Computed values

Q: What does r²SCAN give for the (010) surface of V6Mo2Mn (space group C2/m) (8.5 Å film)?
A: The E_vac − EF is 4.9 eV.

Q: What does r²SCAN+SOC give for an In atom occupying a Si lattice site in orthorhombic C3Mo4Si (space group Pmm2) (1 in 4)?
A: The DOS within ~0.4 eV of EF is 0.385 states/eV per atom.

Task: estimate the HSE06 result for hexagonal Co3MoRh3Ta (space group P-6m2).
Answer: DOS within ~0.4 eV of EF 0.334 states/eV per atom, electron spin polarization in an energy window around EF -15.08 % and maximum local spin moment 1.978 μB

Q: What does PET-OMat-S (machine-learned potential) give for tetragonal Cu2NiTi(1 0 1) surface (space group P4/nmm) (8.8 Å film)?
A: The γ_surf is 2.2 J/m².